{"formula": "Ti2Pd2InBi(110) slab", "sg": "I-42d", "case": "4.4 Å film", "xc": "MS1", "remark": "doubtful: it includes the strain energy of another functional's geometry", "specific surface energy [J/m²]": 1.4}
{"formula": "Ba2NbO4(001) slab", "sg": "I4/mmm", "case": "19.8 Å film", "xc": "optPBE-vdW", "remark": "doubtful: it includes the strain energy of another functional's geometry", "specific surface energy [J/m²]": 0.6}
{"formula": "MnTiF6(001) slab", "sg": "Fm-3m", "case": "11.9 Å film", "xc": "DFT-r2SCAN", "specific surface energy [J/m²]": 0.3}
{"formula": "Ag2Al(010) slab", "sg": "P2_1/m", "case": "6.0 Å film", "xc": "PET-OMat-S (machine-learned potential)", "specific surface energy [J/m²]": 0.8}
{"formula": "Au5Zn2", "sg": "C2/c", "case": "(001) surface, 11.0 Å film", "xc": "DFT-PBEsol", "specific surface energy [J/m²]": 1.1}
{"formula": "HfTi2Si2(101) slab", "sg": "P4/mbm", "case": "10.5 Å film", "xc": "PET-OMat-S (machine-learned potential)", "specific surface energy [J/m²]": 2.3}
{"formula": "C40 CrSi2(0001) slab", "case": "6.3 Å film", "xc": "SevenNet-l3i5 (machine-learned potential)", "specific surface energy [J/m²]": 1.5}
{"formula": "RuPt", "sg": "P4/mmm", "case": "(110) surface, 9.5 Å film", "xc": "r2SCAN+rVV10", "remark": "doubtful: it includes the strain energy of another functional's geometry", "specific surface energy [J/m²]": 3.0}
{"formula": "Ba3Zn4Ge2(110) slab", "sg": "C2/m", "case": "12.4 Å film", "xc": "HISS", "remark": "doubtful: it includes the strain energy of another functional's geometry", "specific surface energy [J/m²]": 0.8}
{"formula": "TaNiB(001) slab", "sg": "Cmcm", "case": "9.1 Å film", "xc": "DFT-PBEsol", "specific surface energy [J/m²]": 3.5}
{"formula": "TiMoSi4(110) slab", "sg": "C2/m", "case": "10.1 Å film", "xc": "rev-vdW-DF2", "remark": "doubtful: it includes the strain energy of another functional's geometry", "specific surface energy [J/m²]": 1.7}
{"formula": "PdAu2In(100) slab", "sg": "I-4m2", "case": "6.2 Å film", "xc": "DFT-r2SCAN", "specific surface energy [J/m²]": 1.1}
{"formula": "Cu3Zn(111) slab", "sg": "Pm-3m", "case": "4.2 Å film", "xc": "DFT (LDA)", "remark": "doubtful: it includes the strain energy of another functional's geometry", "specific surface energy [J/m²]": 1.6}
{"formula": "Y2InP(11-20) slab", "sg": "R-3m", "case": "5.8 Å film", "xc": "DFT-HSE06", "remark": "doubtful: it includes the strain energy of another functional's geometry", "specific surface energy [J/m²]": 1.2}
{"formula": "Zn6InGa8(0001) slab", "sg": "R-3", "case": "9.4 Å film", "xc": "DFT-r2SCAN", "remark": "doubtful: it includes the strain energy of another functional's geometry", "specific surface energy [J/m²]": 0.5}
{"formula": "Nb3Ga2C(001) slab", "sg": "P4_132", "case": "7.0 Å film", "xc": "r2SCAN+D3(BJ)", "specific surface energy [J/m²]": 3.0}
{"formula": "TaTcIrAl", "sg": "F-43m", "case": "(110) surface, 6.5 Å film", "xc": "HSE12s", "remark": "doubtful: it includes the strain energy of another functional's geometry", "specific surface energy [J/m²]": 3.2}
{"formula": "CaCu2Zn2(100) slab", "sg": "I4/mmm", "case": "8.2 Å film", "xc": "BLYP", "remark": "doubtful: it includes the strain energy of another functional's geometry", "specific surface energy [J/m²]": 0.9}
{"formula": "LaBS3", "sg": "P21/m", "case": "(100) surface, 20.1 Å film", "xc": "DFT (LDA)", "remark": "doubtful: it includes the strain energy of another functional's geometry", "specific surface energy [J/m²]": 0.3}
{"formula": "Sr2LaAg6", "sg": "P6/mmm", "case": "(10-10) surface, 14.2 Å film", "xc": "HISS", "remark": "doubtful: it includes the strain energy of another functional's geometry", "specific surface energy [J/m²]": 0.7}
{"formula": "Pt5Al(110) slab", "sg": "P4/mmm", "case": "5.9 Å film", "xc": "PET-OMat-S (machine-learned potential)", "specific surface energy [J/m²]": 1.7}
{"formula": "Ti6Al2O(0001) slab", "sg": "P-3m1", "case": "9.3 Å film", "xc": "DFT (LDA)", "remark": "doubtful: it includes the strain energy of another functional's geometry", "specific surface energy [J/m²]": 2.5}
{"formula": "Y5ZrN6(010) slab", "sg": "C2/m", "case": "10.2 Å film", "xc": "SevenNet-0 (machine-learned potential)", "specific surface energy [J/m²]": 1.5}
{"formula": "KCd2Zn2As3(11-20) slab", "sg": "R-3m", "case": "8.4 Å film", "xc": "DFT-HSE06", "specific surface energy [J/m²]": 0.4}